First-principles data

r²SCAN predicts that La5YCo3 (C2/m) has a net spin moment of 0.0 μB/atom.